Computed values

ordered Ga0.5Al0.5P (space group R3m, No. 160), in the unit cell of GaAlAs2
functional: PET-MAD-S 1.6+D3(BJ) (machine-learned potential)
lowest zone-center optical phonon frequency (negative if imaginary): 101.0 1/cm